| crystal | space group | system | functional | remark | result | lab value |
|---|---|---|---|---|---|---|
| CsPb2Cl5 | Immm | - | r2SCAN+rVV10 | - | hole effective mass mh* harmonically averaged over directions 1.688 m0 | - |
| YbAg2Si2 | I4/mmm | - | HISS | - | electronic DOS in a window of about ±0.2 eV centered on the Fermi energy 0.230 states/eV per atom | - |
| BaIrIn2 | R3m | Ge substituting for In (site 2 of 2), 1 in 16 | r2SCAN+D3(BJ)-ATM | - | substitution energy -0.08 eV | - |
| TaPd2Cu | P4/mmm | (110) surface, 4.0 Å film | DFT-PBEsol | - | surface energy 2.20 J/m2 | - |
| ZrPdIn2 | P4/mmm | (110) surface, 4.5 Å film | HISS | - | electron work function 4.25 eV | - |
| calcium orthovanadate (Ca3V2O8) | C2/m | - | CHGNet 0.3.0 (machine-learned potential) | doubtful: it relaxed to a cell whose proportions differ from the given one's by over 8% | average volume per atom 13.9 Å^3/atom | - |
| Rb2Zn2OS2 | C2/m | V_Rb (q = 0) center, 28-atom cell, μi = μi(pure element) | DFT-r2SCAN | - | energy of formation 3.63 eV | - |
| quadruple perovskite CaCu3Mn4O12 | - | V_O (q = 0) center, 40-atom supercell | DFT-r2SCAN | doubtful: the cells may be in different spin or electronic states, so their differences needn't come from the stated change | M_tot per cell 30 μB; highest spin moment of any atom 3.085 μB | - |
| Mn3Ge | Pm-3m | Au_Ge center, site fraction 1/8 | HISS | - | electronic DOS in a window of about ±0.4 eV centered on the Fermi energy 0.426 states/eV per atom; spin polarization P close to the Fermi level -26.80 %; M_tot per cell 83.51 μB; highest spin moment of any atom 3.674 μB | - |
| Sr2Mg5In3 | C222 | Eu_Sr center, site fraction 1/6 | DFT-PBEsol | - | cell parameter a 6.456 angstrom; length of lattice vector b 6.487 angstrom; unit-cell parameter c 13.26 angstrom; average distance from the dopant site to its 16 nearest neighbors 3.771 angstrom; volumetric strain based on volume per atom -0.696 % | - |
| ScPt6Zn | P4/mmm | Cd substituting for Zn, 1 in 4 | r2SCAN+SOC | - | substitution energy 0.61 eV | - |
| B4P2AsSb | R3m | V_As (q = 0) center, 72-atom cell, μi = μi(pure element) | DFT-PBEsol | - | energy of formation 5.46 eV | - |
| hafnium trisulfide (HfS3) | P2_1/m | - | r2SCAN+rVV10 | - | calculated width of the largest electronic gap close to EF 1.421 eV; calculated energy gap between occupied and unoccupied states 1.421 eV | optical gap 2.8 eV (ZrSe3 type, optical absorption) |
| stannite copper cadmium tin sulfide | I-42m | Co_Cu center, site fraction 1/8 | N12 | - | M_tot per cell 2.074 μB; highest spin moment of any atom 1.778 μB | - |
| CaNi2Zn3 | P6/mmm | - | DFT-PBEsol | - | electronic DOS in a window of about ±0.4 eV centered on the Fermi energy 0.495 states/eV per atom | - |
| hexagonal Laves phase MgIr2 | - | V_Ir (q = 0) center (6-fold site), 36-atom supercell | DFT-r2SCAN | - | electronic DOS in a window of about ±0.4 eV centered on the Fermi energy 0.724 states/eV per atom | - |